With r²SCAN+rVV10, we obtain for Ca3In2As4 (space group Pnnm) (at 600 K) a lattice thermal conductivity along the a axis within a single 100 nm grain of 0.61 W m⁻¹ K⁻¹, a phonon thermal conductivity in the b direction inside one 100 nm grain of 0.78 W m⁻¹ K⁻¹ and an intragrain lattice thermal conductivity along c for a grain size of 100 nm of 1.3 W m⁻¹ K⁻¹.
With DFT-r2SCAN, we obtain for BiGeO6Sb (space group P312) (at 600 K) a lattice thermal conductivity along the a axis within a single 100 nm grain of 3.1 W m⁻¹ K⁻¹, a phonon thermal conductivity in the b direction inside one 100 nm grain of 3.1 W m⁻¹ K⁻¹ and an intragrain lattice thermal conductivity along c for a grain size of 100 nm of 2.2 W m⁻¹ K⁻¹.
With r²SCAN+U, we obtain for CaNi(CO3)2 (space group R-3) (at 600 K) a lattice thermal conductivity along the a axis within a single 100 nm grain of 3.2 W m⁻¹ K⁻¹, a phonon thermal conductivity in the b direction inside one 100 nm grain of 3.2 W m⁻¹ K⁻¹ and an intragrain lattice thermal conductivity along c for a grain size of 100 nm of 2.4 W m⁻¹ K⁻¹.
With DFT-r2SCAN, we obtain for AlBa3N3 (space group P6_3/m) (at 600 K) a lattice thermal conductivity along the a axis within a single 100 nm grain of 0.86 W m⁻¹ K⁻¹, a phonon thermal conductivity in the b direction inside one 100 nm grain of 0.86 W m⁻¹ K⁻¹ and an intragrain lattice thermal conductivity along c for a grain size of 100 nm of 1.6 W m⁻¹ K⁻¹.
With r²SCAN+U, we obtain for NiGa(BO3)2 (space group P-1) (at 300 K) a lattice thermal conductivity along the a axis within a single 100 nm grain of 11 W m⁻¹ K⁻¹, a phonon thermal conductivity in the b direction inside one 100 nm grain of 9.7 W m⁻¹ K⁻¹ and an intragrain lattice thermal conductivity along c for a grain size of 100 nm of 8.7 W m⁻¹ K⁻¹.
Calculations on Bi3Se4Br (space group C2/m) (at 600 K) with r²SCAN+rVV10 yield a lattice thermal conductivity along the a axis within a single 100 nm grain of 0.29 W m⁻¹ K⁻¹, a phonon thermal conductivity in the b direction inside one 100 nm grain of 0.69 W m⁻¹ K⁻¹ and an intragrain lattice thermal conductivity along c for a grain size of 100 nm of 0.35 W m⁻¹ K⁻¹.
With DFT-r2SCAN, we obtain for CdN2Si (space group I-42d) (at 300 K) a lattice thermal conductivity along the a axis within a single 100 nm grain of 8.7 W m⁻¹ K⁻¹, a phonon thermal conductivity in the b direction inside one 100 nm grain of 8.7 W m⁻¹ K⁻¹ and an intragrain lattice thermal conductivity along c for a grain size of 100 nm of 8.3 W m⁻¹ K⁻¹.
Calculations on Mg2O8V3 (space group C2/m) (at 300 K) with r²SCAN+U yield a lattice thermal conductivity along the a axis within a single 100 nm grain of 3.9 W m⁻¹ K⁻¹, a phonon thermal conductivity in the b direction inside one 100 nm grain of 4.8 W m⁻¹ K⁻¹ and an intragrain lattice thermal conductivity along c for a grain size of 100 nm of 6.0 W m⁻¹ K⁻¹.
Calculations on Ca3O6Pt (space group R-3) (at 600 K) with DFT-r2SCAN (remark: metallic, and in good metals electrons carry most of the heat; the lattice part leaves out scattering by electrons, so may be too high) yield a lattice thermal conductivity along the a axis within a single 100 nm grain of 2.6 W m⁻¹ K⁻¹, a phonon thermal conductivity in the b direction inside one 100 nm grain of 2.6 W m⁻¹ K⁻¹ and an intragrain lattice thermal conductivity along c for a grain size of 100 nm of 2.3 W m⁻¹ K⁻¹.
Calculations on Sr2Sb2O5 (space group Pnma) (at 300 K) with DFT-r2SCAN yield a lattice thermal conductivity along the a axis within a single 100 nm grain of 1.0 W m⁻¹ K⁻¹, a phonon thermal conductivity in the b direction inside one 100 nm grain of 2.6 W m⁻¹ K⁻¹ and an intragrain lattice thermal conductivity along c for a grain size of 100 nm of 2.3 W m⁻¹ K⁻¹.
With r²SCAN+rVV10, we obtain for Ba5O2Sb2 (space group P4/mmm) (at 300 K) a lattice thermal conductivity along the a axis within a single 100 nm grain of 1.0 W m⁻¹ K⁻¹, a phonon thermal conductivity in the b direction inside one 100 nm grain of 1.0 W m⁻¹ K⁻¹ and an intragrain lattice thermal conductivity along c for a grain size of 100 nm of 0.73 W m⁻¹ K⁻¹.
Calculations on Ni2O4Zn (space group I4_1/a) (at 600 K) with r²SCAN+U yield a lattice thermal conductivity along the a axis within a single 100 nm grain of 6.1 W m⁻¹ K⁻¹, a phonon thermal conductivity in the b direction inside one 100 nm grain of 6.1 W m⁻¹ K⁻¹ and an intragrain lattice thermal conductivity along c for a grain size of 100 nm of 6.8 W m⁻¹ K⁻¹.
With DFT-r2SCAN, we obtain for BaSrV4N8 (space group P-31m) (at 300 K) a lattice thermal conductivity along the a axis within a single 100 nm grain of 5.0 W m⁻¹ K⁻¹, a phonon thermal conductivity in the b direction inside one 100 nm grain of 5.0 W m⁻¹ K⁻¹ and an intragrain lattice thermal conductivity along c for a grain size of 100 nm of 1.6 W m⁻¹ K⁻¹.
With DFT-r2SCAN, we obtain for Na3RhCl6 (space group P-31c) (at 300 K) a lattice thermal conductivity along the a axis within a single 100 nm grain of 0.74 W m⁻¹ K⁻¹, a phonon thermal conductivity in the b direction inside one 100 nm grain of 0.74 W m⁻¹ K⁻¹ and an intragrain lattice thermal conductivity along c for a grain size of 100 nm of 0.90 W m⁻¹ K⁻¹.
Calculations on lithium permanganate (space group Cmcm) (at 300 K) with DFT-r2SCAN yield a lattice thermal conductivity along the a axis within a single 100 nm grain of 2.2 W m⁻¹ K⁻¹, a phonon thermal conductivity in the b direction inside one 100 nm grain of 1.4 W m⁻¹ K⁻¹ and an intragrain lattice thermal conductivity along c for a grain size of 100 nm of 1.1 W m⁻¹ K⁻¹.
Calculations on langasite-type calcium tantalum aluminum silicate (at 300 K) with DFT-r2SCAN yield a lattice thermal conductivity along the a axis within a single 100 nm grain of 1.5 W m⁻¹ K⁻¹, a phonon thermal conductivity in the b direction inside one 100 nm grain of 1.5 W m⁻¹ K⁻¹ and an intragrain lattice thermal conductivity along c for a grain size of 100 nm of 1.9 W m⁻¹ K⁻¹.